The reaction GaCl3(g) + H* → GaCl2* + HCl(g) (exchange with a surface group; the two bonds swap partners) at a surface Ge atom next to Ge on H-terminated Si(001)-(2×1) (2.36 nm² surface cell) was studied in r2SCAN+rVV10, where its Ga-Ge bond length of the newly formed bond in the product equals 2.39 angstrom.